monoclinic HfO2 [P21/c], F(O)–Nb(Hf) center, charge +1, spin 1/2, on the O site with 3 Hf at a mean 2.08 Å, about C1 symmetry, nucleus: O with 1 Nb at 2.08 Å and 3 Hf at 2.17 to 2.28 Å, 2.08 Å from the atom with the most spin by HSE06 → ¹⁷O A-tensor eigenvalue of smallest magnitude -5.97 MHz, ¹⁷O principal hyperfine coupling constant (middle by magnitude) 5.99 MHz, largest-magnitude principal value of the ¹⁷O hyperfine tensor 6.80 MHz, core spin-polarisation contribution to A_iso(¹⁷O) 1.65 MHz